{"formula": "amorphous InGaZnO4 of low density (4.75 g/cm³)", "case": "Ga atom (bonded to 4 O at 1.81 to 1.88 Å), defect-free, quenched sample 8", "xc": "HSE06 on r²SCAN geometries", "remark": "such values missed their lab check; a learned potential made the glass", "NQCC C_Q for Ga-71 [MHz]": 19.8}
{"formula": "glassy Ga2O3", "case": "Ga atom (bonded to 4 O and 1 H; to 4 O without the defect; 1.87 Å from the defect) at an O vacancy holding two H (charge 0; as two H on metals; the missing O was bonded to 3 Ga; nearest metals Ga at 1.6 Å, Ga at 1.8 Å, Ga at 2.7 Å, Ga at 2.8 Å and Ga at 3.4 Å)", "xc": "HSE06 on r²SCAN geometries", "remark": "such values missed their lab check; a learned potential made the glass", "NQCC C_Q for Ga-71 [MHz]": 25.7}